Crystal; Space group; Case; Functional; Remark; Result
Mo1 N2 Ti1; P6_3/mmc, No. 194; W on the Mo site, 1 in 8; AM05; -; mean density of states in a window of roughly ±0.4 eV centred on EF 0.414 states/eV per atom
C2 Mo5 N6 Ta6 V1; Cm, No. 8; far pair; optB86b-vdW; -; mean density of states in a window of roughly ±0.4 eV centred on EF 0.445 states/eV per atom
1T-PtSe2; P-3m1, No. 164; Sn on the Se site, 1 in 18; HSE06+D3(BJ); -; mean density of states in a window of roughly ±0.4 eV centred on EF 0.076 states/eV per atom
In5 Mg1 Ni1; P4/mmm, No. 123; neutral In monovacancy (11-fold site), 28-atom cell; LDA; -; mean density of states in a window of roughly ±0.4 eV centred on EF 0.458 states/eV per atom
Ag3 Cu4; R-3m, No. 166; Mg on the Ag site (next to 12 Ag), 8.33% Mg; vdW-DF2; -; mean density of states in a window of roughly ±0.4 eV centred on EF 0.278 states/eV per atom
Al1 Ga1 O1 Sc6; F-43m, No. 216; -; r2SCAN; -; "mean density of states in a window of roughly ±0.4 eV centred on EF 0.968 states/eV per atom; isotropic shear modulus μ (Hill approximation) 48.42 GPa; E_VRH 122.0 GPa; ΔE_mix vs. Fm-3m Sc6Ga2O and Fm-3m Sc6Al2O 0.655 meV atom⁻¹; Poisson's ratio (Hill) 0.260; aggregate compressional wave velocity VP 6.314 km s⁻¹"
Mg1 Pd2 Sb1; Fm-3m, No. 225; Bi on the Sb site, 1 in 8; optB88-vdW; -; mean density of states in a window of roughly ±0.4 eV centred on EF 0.322 states/eV per atom
F6 H1 Hg1 Li2; C2/m, No. 12; -; PBEsol; -; mean density of states in a window of roughly ±0.4 eV centred on EF 0.229 states/eV per atom
LaAu5; P6/mmm; Ta substituting for La, 1 in 6; r2SCAN+SOC; -; mean density of states in a window of roughly ±0.4 eV centred on EF 0.487 states/eV per atom
Co1 Sr1 Y3; R-3m, No. 166; -; r2SCAN; -; mean density of states in a window of roughly ±0.4 eV centred on EF 1.188 states/eV per atom
Ag1 La1 Y4; P4/mmm, No. 123; Cd on the Ag site, 1 in 4; PBEsol; -; mean density of states in a window of roughly ±0.4 eV centred on EF 1.413 states/eV per atom
Al6 Ba5; P-6m2, No. 187; neutral Ba self-interstitial, 33-atom cell; r2SCAN; -; mean density of states in a window of roughly ±0.4 eV centred on EF 0.557 states/eV per atom
ordered BaMg0.5Zn1.5Al2; P-4m2, No. 115; neutral Al monovacancy (site 1 of 3), 30-atom cell; HSE06; -; mean density of states in a window of roughly ±0.4 eV centred on EF 0.457 states/eV per atom
MgIn7; Fm-3m; Ca substituting for Mg, 1 in 4; HISS; doubtful; mean density of states in a window of roughly ±0.4 eV centred on EF 0.457 states/eV per atom
Be1 Ni2 Si1; P4/mmm, No. 123; neutral Be monovacancy, 32-atom cell; PBEsol; -; mean density of states in a window of roughly ±0.4 eV centred on EF 0.471 states/eV per atom
Si2 Ta1 Zr2; P4/mbm, No. 127; -; r2SCAN; -; "mean density of states in a window of roughly ±0.4 eV centred on EF 0.437 states/eV per atom; isotropic shear modulus μ (Hill approximation) 115.7 GPa; E_VRH 281.3 GPa; elastic stiffness coefficient c11 336.6 GPa; elastic stiffness coefficient c12 85.41 GPa; elastic stiffness coefficient c13 102.5 GPa"